Computed values

zinc-blende GaP (space group F-43m), Zn on Ga's site next to a vacancy of Ga; HSE06 (remark: Zn_Ga–v_Ga can rearrange into a lower defect); (-4/-3) CTL above the VBM: 1.70 eV; (-4/-3) CTL below the CBM: 0.54 eV
BaCsB$_{3}$O$_{6}$ (space group P321), B vacancy, Wyckoff site 6g, x = 0.2, y = 0.58, z = 0.71; HSE06; (-3/-2) CTL above the VBM: 4.45 eV; (-3/-2) CTL below the CBM: 1.21 eV
4H-SiC (space group P6$_{3}$mc), substitutional Nb on the C site, on the 2a site, fractional coordinates 0, 0, 0.19; HSE06; (+1/+2) CTL above the VBM: 1.44 eV; (+1/+2) CTL below the CBM: 1.70 eV; (0/+1) CTL above the VBM: 2.41 eV; donor ionization energy (0/+1): 0.73 eV; acceptor ionization energy (-1/0): 2.62 eV; (-1/0) CTL below the CBM: 0.53 eV
orpiment (As$_{2}$S$_{3}$), S antisite on the As site, crystallographic site 4e, x/a = 0.1, y/b = 0.31, z/c = 0.23; DD-RSH-CAM (remark: further charges may be stable); (-1/+1) CTL above the VBM: 1.55 eV; (-1/+1) CTL below the CBM: 1.48 eV
HfSiO4 (space group I41/amd), Ta on Si's site; r2SCAN with HSE06 band edges (remark: further charges may be stable); (0/+1) CTL above the VBM: 5.18 eV; donor ionization energy (0/+1): 2.06 eV; (-2/0) CTL above the VBM: 6.25 eV; (-2/0) CTL below the CBM: 1.00 eV; (-3/-2) CTL above the VBM: 6.75 eV; (-3/-2) CTL below the CBM: 0.50 eV
Mg3V2O8 (space group R-3m), Tm on Mg's site; HSE06 (remark: 4f levels left out); (0/+1) CTL above the VBM: 4.20 eV; donor ionization energy (0/+1): 0.77 eV
CaZrSi2O7 (space group C2), Ca on Zr's site; HSE06; (-2/-1) CTL above the VBM: 1.52 eV; (-2/-1) CTL below the CBM: 5.07 eV
ferroelectric orthorhombic HfO$_{2}$, Zr–Sr complex (Zr$_\text{Hf}$–Sr$_\text{Hf}$); PBE0; (-2/0) CTL above the VBM: 1.58 eV